{"formula": "ordered Mg0.25Hg0.25Zn0.5S", "sg": "I-42m", "xc": "DFT (PBEsol)", "mean electron mass [electron masses]": 0.17}
{"formula": "Sb3GaSe2S2Te2", "sg": "Cm", "xc": "DFT-LDA", "remark": "doubtful", "mean electron mass [electron masses]": 0.25}
{"formula": "zinc germanium nitride (ZnGeN2)", "sg": "R-3m", "xc": "MGGAC", "mean electron mass [electron masses]": 0.35}
{"formula": "BaSiS3", "sg": "C2/m", "xc": "GLLB-SC", "mean electron mass [electron masses]": 0.77}
{"formula": "SnPbTi2O6", "sg": "I4mm", "xc": "MN15-L", "remark": "doubtful", "mean electron mass [electron masses]": 1.08}
{"formula": "BeHgS2", "sg": "P-4m2", "xc": "DFT-LDA", "mean electron mass [electron masses]": 0.16}
{"formula": "ordered Cs0.5Li0.5I", "sg": "Immm", "xc": "DFT (PBEsol)", "mean electron mass [electron masses]": 0.34}
{"formula": "Sn2PbSSeTe", "sg": "I4mm", "xc": "GAM", "mean electron mass [electron masses]": 0.40}
{"formula": "CdInAlTe4", "sg": "I-4", "xc": "HLE17", "mean electron mass [electron masses]": 0.20}
{"formula": "ordered AgScS1.5Se0.5", "sg": "C2", "xc": "DFT (r2SCAN)", "mean electron mass [electron masses]": 0.94}
{"formula": "Sr3Ga2O6", "sg": "I4/mmm", "xc": "DFT (r2SCAN)", "mean electron mass [electron masses]": 0.38}
{"formula": "Ca2Mg2SnGe", "sg": "Imma", "xc": "DFT (r2SCAN)", "remark": "doubtful: the gap is so narrow that the bands may be inverted", "mean electron mass [electron masses]": 0.43}
{"formula": "Hf2S3Se", "sg": "C2/m", "xc": "AK13", "remark": "doubtful", "mean electron mass [electron masses]": 0.60}
{"formula": "Hg3NCl3", "sg": "Pm", "xc": "SOGGA", "remark": "doubtful", "mean electron mass [electron masses]": 0.20}
{"formula": "ordered Ba0.5Sr1.5MgSbAs", "sg": "Cm", "xc": "HISS", "remark": "doubtful", "mean electron mass [electron masses]": 0.21}
{"formula": "HfPbSi2O8", "sg": "I-4m2", "xc": "SG4", "mean electron mass [electron masses]": 0.35}